{"formula": "Bi2O5Sr2", "sg": "P21/m", "case": "O vacancy, Wyckoff position 4f (0.17, 0.51, 0.41)", "xc": "HSE06 hybrid DFT", "remark": "further charges may be stable", "ε(+/2+) − Ev [eV]": 1.59, "Ec − ε(+/2+) [eV]": 1.62, "ε(0/+) − Ev [eV]": 1.95, "Ec − ε(0/+) [eV]": 1.26}
{"formula": "wolframite-type scandium tantalate", "sg": "P2/c", "case": "Ta self-interstitial", "xc": "DD-RSH-CAM", "remark": "further charges may be stable", "ε(0/+) − Ev [eV]": 5.41, "Ec − ε(0/+) [eV]": 1.67, "ε(-/0) − Ev [eV]": 5.65, "Ec − ε(-/0) [eV]": 1.42, "ε(2-/-) − Ev [eV]": 5.94, "Ec − ε(2-/-) [eV]": 1.14}
{"formula": "O12Sc6Te", "sg": "R-3", "case": "C-on-O substitution, on the 18f position with (x, y, z) = (0.03, 0.19, 0.88)", "xc": "HSE06 hybrid DFT", "ε(2-/-) − Ev [eV]": 3.62, "Ec − ε(2-/-) [eV]": 1.78}
{"formula": "dicalcium hexaborate", "sg": "P21/c", "case": "Si-on-B substitution, site multiplicity 4, Wyckoff letter e, coordinates 0.01 0.25 0.99", "xc": "HSE06 hybrid DFT", "ε(-/+) − Ev [eV]": 5.18, "Ec − ε(-/+) [eV]": 2.34}
{"formula": "yttrium carbodiimide", "sg": "C2/m", "case": "N self-interstitial", "xc": "HSE06 hybrid DFT", "ε(+/2+) − Ev [eV]": 0.34, "Ec − ε(+/2+) [eV]": 3.23, "ε(0/+) − Ev [eV]": 1.44, "Ec − ε(0/+) [eV]": 2.13, "ε(-/0) − Ev [eV]": 2.06, "Ec − ε(-/0) [eV]": 1.51}
{"formula": "BRbSe3", "sg": "P21/c", "case": "F-on-Se substitution, site multiplicity 4, Wyckoff letter e, coordinates 0.04 0.69 0.86", "xc": "HSE06 hybrid DFT", "remark": "further charges may be stable", "ε(-/+) − Ev [eV]": 0.99, "Ec − ε(-/+) [eV]": 1.51}
{"formula": "GaAlP2", "sg": "R3m", "case": "Mg on Ga's site", "xc": "DD-RSH-CAM", "ε(-/0) − Ev [eV]": 0.07, "Ec − ε(-/0) [eV]": 2.30}
{"formula": "4H-SiC", "sg": "P63mc", "case": "Ba on Si's site, site 2a at 0 0 0", "xc": "r2SCAN with HSE06 band edges", "ε(2-/-) − Ev [eV]": 2.05, "Ec − ε(2-/-) [eV]": 1.10}
{"formula": "SrSbS2F", "sg": "P-1", "case": "Cl on S's site, site 2i at 0.22 0.96 0.19", "xc": "HSE06 hybrid DFT", "remark": "further charges may be stable", "ε(-/+) − Ev [eV]": 1.98, "Ec − ε(-/+) [eV]": 0.08}
{"formula": "Hf2N2Se", "sg": "P63/mmc", "case": "Nb on Hf's site", "xc": "r2SCAN with HSE06 band edges", "ε(0/+) − Ev [eV]": 1.46, "Ec − ε(0/+) [eV]": 0.01}
{"formula": "As22Ba13Si6Sn8", "sg": "I-42m", "case": "As vacancy, lattice site 8i, frac. coords [0.17, 0.17, 0.97]", "xc": "DD-RSH-CAM", "remark": "further charges may be stable", "ε(-/+) − Ev [eV]": 0.89, "Ec − ε(-/+) [eV]": 0.28}
{"formula": "In2SeTe3Zn", "sg": "P1", "case": "Te vacancy, position 1a, x/a = 0.64, y/b = 0.14, z/c = 0.26", "xc": "HSE06 hybrid DFT", "ε(0/2+) − Ev [eV]": 0.34, "Ec − ε(0/2+) [eV]": 1.30, "ε(2-/0) − Ev [eV]": 1.57, "Ec − ε(2-/0) [eV]": 0.08}
{"formula": "Ge7Si9", "sg": "Pm", "case": "Al on Ge's site, site 1a at 0.63 0 0.63", "xc": "r2SCAN with HSE06 band edges", "ε(-/0) − Ev [eV]": 0.02, "Ec − ε(-/0) [eV]": 0.97}
{"formula": "CuMgVO4", "sg": "Cmcm", "case": "Mo on V's site", "xc": "r2SCAN with HSE06 band edges", "remark": "further charges may be stable", "ε(0/+) − Ev [eV]": 1.74, "Ec − ε(0/+) [eV]": 0.90}
{"formula": "Ba4MgN6Si2", "sg": "Fddd", "case": "La-on-Ba substitution, 16g (0.12, 0.12, 0.29)", "xc": "HSE06 hybrid DFT", "remark": "further charges may be stable", "ε(0/+) − Ev [eV]": 2.53, "Ec − ε(0/+) [eV]": 0.02}
{"formula": "HfZrO4", "sg": "P-1", "case": "interstitial Hf", "xc": "DD-RSH-CAM", "remark": "further charges may be stable", "ε(3+/4+) − Ev [eV]": 3.81, "Ec − ε(3+/4+) [eV]": 2.70, "ε(2+/3+) − Ev [eV]": 4.48, "Ec − ε(2+/3+) [eV]": 2.03, "ε(+/2+) − Ev [eV]": 4.73, "Ec − ε(+/2+) [eV]": 1.78}